Task: estimate the DFT (PBEsol) result for ordered Ga0.5Al0.5As0.125P0.125Sb0.75 [Cm].
Answer: volume 27 Å³ per atom